First-principles data

According to Boltzmann equation in the hybrid HSE06, InVO4 [Cmcm] has a HSE06 BTE fraction of phonon thermal conductivity arising from intermode tunneling at room temperature of 2.00 %, a κ_ph anisotropy ratio (max/min, 300 K, HSE06-BTE) of 1.45, a lowest directional lattice thermal conductivity at room temperature from the Boltzmann transport equation with HSE06 of 9.65 W/(m·K), a phonon ⟨Γ/ω⟩ at room temperature (HSE06, BTE) of 1.69 %, a direction-averaged lattice thermal conductivity κ_lat at room temperature from the HSE06 phonon BTE of 11.34 W/(m·K) and an average lattice thermal conductivity at room temperature for a grain size of 20 nm (HSE06) of 3.54 W/(m·K). According to r2SCAN+rVV10, the barium calcium tungstate (100) surface [I4/m, #87] has a surface energy γ of 1.25 J/m^2. At the r2SCAN level, N₃Ti₅Zn₂ [R-3m, #166] shows an electrical resistivity of a square nanowire 8 nm wide at room temperature (r2SCAN, with any SOC correction) of 59.4 μΩ·cm, a τ_Drude (300 K, r2SCAN, SOC-corrected where applicable) of 14.3 fs, a r2SCAN Ziman electron-phonon resistivity at 77 K, SOC-corrected where applicable of 6.21 μΩ·cm, a r2SCAN plasma energy including any spin-orbit correction of 2.57 eV, a phonon-limited TCR at room temperature (r2SCAN, including any SOC correction) of 0.412 % per K and a ratio of the largest to the smallest principal resistivity of 2.95. At the r2SCAN+U level, MnO₁₂Sr₄Ti₃ [R-3m, #166] shows a modulus of rigidity of 119 GPa and a modulus of elasticity in tension of 294 GPa.